{"formula": "BSG (Si30B8O72, B:Si = 4:15)", "case": "reaction B-O + HCl → B-Cl + H-O of one molecule with one B-O bond, one 1.37 Å B–O bond chosen for a low transition state, attacked B bonded to 3 O, leaving O bonded to 1 B and 1 Si at 130° to the bond, at the transition state", "xc": "r2SCAN+rVV10", "remark": "the glass is a bond-switching model; the attacked bond doesn't fully break", "net Bader charge of the boron atom under attack [e]": 2.38, "Bader charge of the leaving oxygen [e]": -1.56, "q_Bader(Cl of the molecule) [e]": -0.65, "Bader effective charge of the H atom that undergoes transfer [e]": 0.63}
{"formula": "amorphous sp²-bonded BN", "case": "reaction B-N + HCl → B-Cl + H-N of one molecule with one B-N bond, at one 1.45 Å bond picked for a low transition state, with the attacked B bonded to 3 N, and the leaving N to 3 B at angles of 112° and 115° to the bond, with the molecule beside it, before it reacts", "xc": "r2SCAN+rVV10", "remark": "the glass is a bond-switching model", "net Bader charge of the boron atom under attack [e]": 2.26, "Bader charge of the leaving nitrogen [e]": -2.24, "q_Bader(Cl of the molecule) [e]": -0.43, "Bader effective charge of the H atom that undergoes transfer [e]": 0.36}